Calculated properties

When BaY2Se4 (space group Pnma) is calculated with r²SCAN, the bulk modulus is 55 GPa. When TiAg2 (space group P4/nmm) is calculated with r2SCAN with the coupling to phonons, the Sommerfeld coefficient γ in r2SCAN, with any correction for spin-orbit coupling is 4.81 mJ/(mol K²).